Computed values

compound	case	theory	remark	coverage-induced change in adsorption energy from the clean surface (positive if weaker) [eV]
CH3CH2O adsorbed on Ru(0001) precovered with 0.6 cymene per nm²	1.59 nm² cell, cymene: p-cymene	RPBE//rev-vdW-DF2	the same calculation in rev-vdW-DF2 missed its lab check on clean surfaces; the clean surface's cell may differ in width	0.12